layered LiCrO2 in R-3m; r2SCAN+U; formation enthalpy -2.41 eV per atom
Sr<sub>2</sub>ZnHfS<sub>5</sub> in Cmc2<sub>1</sub>; HSE06 + spin-orbit coupling; undoped thermopower S at 900 K with relaxation time inversely proportional to the DOS -816 μV K⁻¹